low quartz (SiO2), Hf_Si-F_O pair, charge state -1 | DFT-r2SCAN | Bader charge of Si (one atom 2.3 Å from the defect's centre): 1.96 e | Bader charge of O (one atom 2.3 Å from the defect's centre): -1.45 e | Bader charge of O (one atom 2.4 Å from the defect's centre): -1.45 e | Bader charge of O (one atom 2.8 Å from the defect's centre): -1.49 e | Bader charge of O (one atom 3.1 Å from the defect's centre): -1.63 e | Bader charge of O (one atom 3.2 Å from the defect's centre): -1.61 e